With r2SCAN meta-GGA, we obtain for a regular near-interface Si-N bond for nitrided SiO2 on polar-face 4H-SiC (0.3 Å into the amorphous SiO2 from interface 1, the Si face, (0001), of 4H-SiC against nitrided SiO2, total charge 0, reaction: Si-N + NH3 → Si-NH2 + H-N) (remark: one path at one site in one model; not checked against measurements) a ΔE_rxn of 2.20 eV. With HISS, we obtain for a near-interface Si dangling-bond defect backed by one Si and two O in SiO2 on Si(110) (1.4 Å into the amorphous SiO2 from interface 1, total charge 0, reaction: among the atoms of Si• + H2S, a step that breaks S-H and forms Si-H) (remark: one path at one site in one model; the reactants have a lower arrangement; the products have a lower arrangement; not checked against measurements) a ΔE_rxn of -0.23 eV.